First-principles data

formula; space group; system; theory; remark; result
Fe7Pt; P4/mmm, No. 123; -; r2SCAN; -; formation energy -0.13 eV/atom
W2CoNi2Si4; P3m1, No. 156; -; r2SCAN; -; "lattice constant a 3.716 Å; lattice constant c 10.45 Å; density 8.725 g/cm³; mean distance to the nearest neighbour 2.335 Å"
GeSi13; Cm, No. 8; under 1.5 GPa; r2SCAN; doubtful; mean electron effective mass 0.26 m_e
GaAl4BAs6; P3m1, No. 156; -; AM05; doubtful: it includes the strain energy of another functional's geometry; formation energy -0.23 eV/atom
C17H15NO4; P1, No. 1; under 6 GPa; DD-RSH-CAM; -; computed smallest direct gap 4.329 eV
FePd8Cu2; C2/m, No. 12; ε_biax = +1% in the (001) plane; PBEsol; -; net magnetic moment 0.47 μB/atom
Hg3Zn5S5Se3; P3m1, No. 156; ε_biax = +1% in the (0001) plane; HSE06; -; computed smallest direct gap 0.788 eV
Ti4AlC2Te; P-6m2, No. 187; cell parameters taken from Ti4AlC2Se; OFR2; -; computed band gap 0.00 eV
Mg2AuAlTe4; I-42m, No. 121; -; HSE06; -; volume 31.7 Å³/atom
NiAgAs; F-43m, No. 216; -; PBEsol; -; bulk modulus 125 GPa
C4HN5; P21/c; +2.4% biaxial strain in the (010) plane; DD-r²SCANH; -; computed band gap 7.06 eV
CrNi2Al3; P4/mmm, No. 123; ε_biax = -2% in the (001) plane; r2SCAN; not the ground state; "lattice constant a 2.830 Å; lattice constant c 9.242 Å; density 5.615 g/cm³; mean distance to the nearest neighbour 2.501 Å; shortest distance from Cr to its first shell of neighbours 2.629 Å; longest distance from Cr to its first shell of neighbours 3.166 Å"
Pd2NiSn; P4/nmm, No. 129; -; r2SCAN; -; volume 14.9 Å³/atom
C8H6BrN3O2; P-1; at 2 GPa; HSE06+D3(BJ); -; computed smallest direct gap 3.866 eV
Ba2Cu4Sn3Bi; P-4m2; on the lattice of Ba2Pd4Sn3Bi; r2SCAN; -; "mean distance to the nearest neighbour 2.898 Å; mean distance from the Cu site to its first shell of neighbours 2.756 Å"
Li2CdSi; Fm-3m, No. 225; -; rVV10; -; bulk modulus 41 GPa